Computed values

[r2SCAN+rVV10] trigonal Al2 Cu1 Hf2 Ni3 in P3m1, No. 156: N(E) within ~0.2 eV of EF = 0.353 states/eV per atom